Simulation summary

crystal, symmetry, theory, remark, result, observed
C4H20MnN2O10S2, P-1, r²SCAN+U+rVV10 and HSE06, -, ε∞ 2.49; ionic part of the relative permittivity 2.87; refractive index 1.58; n_max − n_min 0.052; below-gap reflectance 0.050; high-frequency polarizability α∞ 25.9 Å³ per formula unit, -
Ba2Zn2P2O, C2/m, HSE06, -, ε∞ 7.27; refractive index 2.70; n_max − n_min 0.250; below-gap reflectance 0.211; high-frequency polarizability α∞ 24.3 Å³ per formula unit, -
double perovskite Ba2YOsO6, -, r²SCAN and HSE06, -, ε∞ 4.74; ionic part of the relative permittivity 17.4; refractive index 2.18; n_max − n_min 0.000; below-gap reflectance 0.137; high-frequency polarizability α∞ 19.4 Å³ per formula unit, -
FeF3, Fd-3m, HSE06, -, ε∞ 2.11; refractive index 1.45; n_max − n_min 0.000; below-gap reflectance 0.034; high-frequency polarizability α∞ 4.47 Å³ per formula unit, "FeF3 (rhombohedral, R-3c): refractive index = 1.54 (single crystal, at 525 nm)"
TiSiO4, F-43m, HSE06, -, ε∞ 2.36; refractive index 1.54; n_max − n_min 0.000; below-gap reflectance 0.045; high-frequency polarizability α∞ 9.14 Å³ per formula unit, -
BaSbO2Cl, Cmcm, HSE06, -, ε∞ 3.66; refractive index 1.91; n_max − n_min 0.137; below-gap reflectance 0.098; high-frequency polarizability α∞ 11.8 Å³ per formula unit, -
SrMg2Al2N4, Cm, HSE06, -, ε∞ 4.67; refractive index 2.16; n_max − n_min 0.057; below-gap reflectance 0.135; high-frequency polarizability α∞ 14.6 Å³ per formula unit, -
AuS, C2/m, HSE06, -, ε∞ 9.66; refractive index 3.11; n_max − n_min 1.201; below-gap reflectance 0.263; high-frequency polarizability α∞ 7.64 Å³ per formula unit, -
Ca2CrZrO6, P2_1/c, r²SCAN+U and HSE06, -, ε∞ 4.95; ionic part of the relative permittivity 32.2; refractive index 2.22; n_max − n_min 0.071; below-gap reflectance 0.144; high-frequency polarizability α∞ 15.9 Å³ per formula unit, -
YMoO3, Pnma, r²SCAN+U and HSE06, -, ε∞ 5.25; ionic part of the relative permittivity 13.5; refractive index 2.29; n_max − n_min 0.118; below-gap reflectance 0.154; high-frequency polarizability α∞ 8.66 Å³ per formula unit, -
Ba3(BO3)P, P63/mmc, r2SCAN, -, ε∞ 4.70; ionic part of the relative permittivity 10.1; refractive index 2.17; n_max − n_min 0.025; below-gap reflectance 0.136; high-frequency polarizability α∞ 23.6 Å³ per formula unit, -
NiV2O6, C2/m, HSE06, -, ε∞ 5.00; refractive index 2.24; n_max − n_min 0.217; below-gap reflectance 0.146; high-frequency polarizability α∞ 13.6 Å³ per formula unit, -
olivine-type NaLuGeO4, -, r2SCAN, -, ε∞ 3.12; ionic part of the relative permittivity 5.20; refractive index 1.77; n_max − n_min 0.042; below-gap reflectance 0.077; high-frequency polarizability α∞ 9.23 Å³ per formula unit, -
HgC12N6H8Br2, P-1, HSE06, -, ε∞ 3.38; refractive index 1.84; n_max − n_min 0.396; below-gap reflectance 0.087; high-frequency polarizability α∞ 37.2 Å³ per formula unit, -
Sr2Cr2OSe2F2, I4/mmm, r²SCAN+U and HSE06, -, ε∞ 4.72; ionic part of the relative permittivity 8.76; refractive index 2.17; n_max − n_min 0.224; below-gap reflectance 0.136; high-frequency polarizability α∞ 21.0 Å³ per formula unit, -
BaGa2SiS6, P1, r2SCAN, -, ε∞ 5.09; ionic part of the relative permittivity 7.10; refractive index 2.26; n_max − n_min 0.060; below-gap reflectance 0.149; high-frequency polarizability α∞ 32.0 Å³ per formula unit, -
PbBeF4, Pnma, HSE06, -, ε∞ 2.50; refractive index 1.58; n_max − n_min 0.013; below-gap reflectance 0.051; high-frequency polarizability α∞ 6.48 Å³ per formula unit, "PbBeF4 (phase not stated): refractive index = 1.612 (at 589 nm, least principal value)"
Ag2MgGaF7 weberite, -, r2SCAN, has imaginary modes, ε∞ 2.47; refractive index 1.57; n_max − n_min 0.013; below-gap reflectance 0.050; high-frequency polarizability α∞ 11.1 Å³ per formula unit; highest infrared-active longitudinal optical mode frequency 596 cm^-1, -
Ba2Mg3F10, C2/m, HSE06, -, ε∞ 2.18; refractive index 1.48; n_max − n_min 0.011; below-gap reflectance 0.037; high-frequency polarizability α∞ 13.4 Å³ per formula unit, -
tetragonal Ag2HgI4, -, r²SCAN and r²SCAN+rVV10, -, ε∞ 5.24; ionic part of the relative permittivity 3.58; refractive index 2.29; n_max − n_min 0.007; below-gap reflectance 0.154; high-frequency polarizability α∞ 35.6 Å³ per formula unit, -
Tl2Zr3OF12, R-3m, HSE06, -, ε∞ 2.82; refractive index 1.68; n_max − n_min 0.003; below-gap reflectance 0.064; high-frequency polarizability α∞ 23.3 Å³ per formula unit, -
BiScV2O8, P-3m1, HSE06, -, ε∞ 4.06; refractive index 2.01; n_max − n_min 0.142; below-gap reflectance 0.113; high-frequency polarizability α∞ 21.3 Å³ per formula unit, -
MgCoF6, P-31c, HSE06, -, ε∞ 2.64; refractive index 1.63; n_max − n_min 0.003; below-gap reflectance 0.057; high-frequency polarizability α∞ 7.37 Å³ per formula unit, -
NiPS4, P-1, HSE06, -, ε∞ 5.44; refractive index 2.33; n_max − n_min 0.977; below-gap reflectance 0.160; high-frequency polarizability α∞ 20.6 Å³ per formula unit, -